At the rev-vdW-DF2 level, decomposition of adsorbed CHC to adsorbed CH and adsorbed atomic carbon on the Ru(10-11) surface (remark: not checked against measurements) shows a surface reaction energy ΔE, each adsorbate in its own cell of -1.05 eV.